Simulation summary

| formula | system | method | distance between Re and H [Å] |
|---|---|---|---|
| gaseous ReH⁺ | sextet, cation of: rhenium monohydride | ωB97X-D3(BJ) | 1.645 |